First-principles data

| Crystal | Functional | Result |
|---|---|---|
| Im-3m Na(100) on P42/mnm MgF2(100), fit 4 | r2SCAN+rVV10 | shortest distance across 2.22 Å; interface dipole -0.432 eV |
| hexagonal LaZn₅(0001) grown on orthorhombic KAs(001) | r2SCAN+rVV10 | shortest distance across 2.52 Å; interface dipole 3.20 eV |
| I4/mmm TiGa3(001) on I-42d MgGeP2(001) | r2SCAN+rVV10 | shortest distance across 2.37 Å |
| tetragonal Sn(110) grown on trigonal CaMg₂As₂(10-11) | r2SCAN+rVV10 | shortest distance across 2.78 Å; interface dipole 1.17 eV |
| P63/mmc Re(0001) on R-3 CaMgC2O6(10-11) | r2SCAN+rVV10 | shortest distance across 2.21 Å; interface dipole 2.05 eV |
| hexagonal Zr(0001) grown on cubic Li₃Sb(100), fit 3 | r2SCAN+rVV10 | shortest distance across 2.71 Å; interface dipole 2.86 eV |
| hexagonal Ti(10-10) grown on cubic AlP(110), fit 3 | r2SCAN+rVV10 | shortest distance across 2.41 Å; interface dipole -0.633 eV |
| Pm-3m SrMg(111) on R-3m RbSmO2(0001) | r2SCAN+rVV10 | shortest distance across 3.76 Å; interface dipole 1.34 eV |
| hexagonal TaS₂(0001) grown on trigonal SrGeTeO₆(0001) | r2SCAN+rVV10 | shortest distance across 3.02 Å; interface dipole 1.63 eV |
| orthorhombic Ni₃B(011) grown on rock-salt NdN(100) | r2SCAN+rVV10 | shortest distance across 1.83 Å; interface dipole 1.99 eV |
| P63/mmc VP(10-10) on R-3m CaCN2(11-20) | r2SCAN+rVV10 | shortest distance across 2.07 Å; interface dipole 1.62 eV |
| orthorhombic NbB(111) grown on rhombohedral LiTaO₃(11-20) | r2SCAN+rVV10 | shortest distance across 2.03 Å; interface dipole -0.370 eV |
| P-6m2 MoP(10-10) on Pmn21 Cu2MgSiS4(110) | r2SCAN+rVV10 | shortest distance across 2.25 Å; interface dipole 0.767 eV |
| cubic Si(111) grown on fluorite ThO₂(111) | r2SCAN+rVV10 | shortest distance across 1.76 Å |
| Fm-3m Al(100) on I-42d CuAlTe2(103), fit 4 | r2SCAN+rVV10 | shortest distance across 2.34 Å; interface dipole -0.559 eV |
| fluorite-type NiSi₂(111) grown on tetragonal InGaAs₂(100) [zincblende (110)] | r2SCAN+rVV10 | shortest distance across 2.34 Å; interface dipole 0.0606 eV |
| P63/mmc Ti2AlC(0001) on P4/nmm LaSF(001) | r2SCAN+rVV10 | shortest distance across 2.34 Å; interface dipole 0.539 eV |
| Cmcm FeAl6(100) on Fd-3m C(110) | r2SCAN+rVV10 | shortest distance across 1.99 Å |
| α-Al(111) grown on orthorhombic Na₂PtO₂(011) | r2SCAN+rVV10 | shortest distance across 1.84 Å; interface dipole 2.21 eV |
| Im-3m W(110) on Pca21 CoAsS(010) | r2SCAN+rVV10 | shortest distance across 2.35 Å; interface dipole 0.124 eV |
| tetragonal BiOBr(001) grown on rhombohedral LaAlO₃(01-12) | r2SCAN+rVV10 | shortest distance across 3.09 Å |
| fcc Pd(110) grown on orthorhombic LaOS(201), fit 4 | r2SCAN+rVV10 | shortest distance across 2.06 Å; interface dipole 1.01 eV |
| cubic Ca(100) grown on tetragonal Ba₂SnO₄(001) | r2SCAN+rVV10 | shortest distance across 2.25 Å; interface dipole 2.31 eV |
| orthorhombic Zr₂Se(010) grown on orthorhombic GeS(100) | r2SCAN+rVV10 | shortest distance across 2.47 Å; interface dipole -0.728 eV |